When the Co-Cu-Al compound Co4CuAl3 in #166 (fixed Rh4CuAl3 cell) is calculated with TASK, the density of states within about 0.2 eV of the Fermi level is 0.654 states/eV per atom.
We ran rVV10 on OsS2Cl12 in #12 (remark: doubtful: the gap is so narrow that the bands may be crossed or inverted) and found that its calculated band gap is 0.1 eV.
When the Nb-Ru-Zn compound Nb8Ru3Zn in #123 is calculated with MACE-MPA-0 (machine-learned potential), the shear modulus (Hill average) is 40.81 GPa, the Young's modulus (Hill average) is 114.4 GPa, the elastic constant C11 is 240.7 GPa, the elastic constant C12 is 184.6 GPa, the elastic constant C13 is 152.4 GPa and the elastic constant C33 is 278.6 GPa.
We ran HSE06 hybrid DFT on the La-Ni-Pd-Zn compound La2NiPdZn in #44 and found that its volume is 22 Å³ per atom.
When Li2HgSnSSe3 in Cm is calculated with PET-OMAD-S (machine-learned potential), the lowest optical phonon at the zone centre (negative if imaginary) is 39.17 cm⁻¹.
When the Nb-Rh compound NbRh3 in #194 is calculated with PBEsol+SOC, the density of states within about 0.2 eV of the Fermi level is 0.649 states/eV per atom.
We ran r2SCAN meta-GGA on vanadium copper germanide (VCu2Ge) in #139 (uniaxial [110] strain of +2%, laterally clamped) and found that its density of states within about 0.2 eV of the Fermi level is 0.827 states/eV per atom, its mean Fermi velocity is 3.502 10⁵ m/s, its energy relative to the unstrained cell is 4.614 meV/atom and its uniaxial stress, positive in tension is 5.858 GPa.
When lutetium silver molybdenum oxide (LuAgMo2O8) in #164 is calculated with HSE06 hybrid DFT, the mean electron mass is 1.91 electron masses.
When NbTi2SSe5 in #156 (biaxially strained by +1% in the (0001) plane) is calculated with MS-PBEl, the density of states within about 0.2 eV of the Fermi level is 0.399 states/eV per atom.
We ran r²SCAN-L on MgZn3Se3Te in #38 and found that its calculated smallest direct gap is 1.558 eV.
When zinc aluminum tin nitride (ZnAl2SnN4) in #6 is calculated with DFT (PBEsol) (remark: doubtful), the static permittivity is 11.
When titanium selenide (TiSe2) in #166 (+2.4% (0001) biaxial strain, out-of-plane dimension fixed) is calculated with SOGGA (remark: doubtful: the average over energy may be far from the value at the Fermi level itself, and can even change the other way), the density of states within about 0.2 eV of the Fermi level is 0.307 states/eV per atom.
When Mg4Hg2STe5 in P3m1 is calculated with TM, the calculated band gap is 0.0 eV.
When magnesium cadmium zinc oxide (MgCdZn2O4) in #25 is calculated with MACE-MPA-0 (machine-learned potential), the bulk modulus is 108 GPa.
When sodium lithium actinium antimonide (NaLi2AcSb2) in #164 is calculated with WC, the calculated band gap is 0.4 eV.
When the Pd-Pt-Ni compound PdPt2Ni8 in #12 is calculated with HSE06 hybrid DFT, the density of states within about 0.4 eV of the Fermi level is 0.333 states/eV per atom, the spin polarisation near the Fermi level is -36.71 % and the largest spin moment on one atom is 1.155 μB.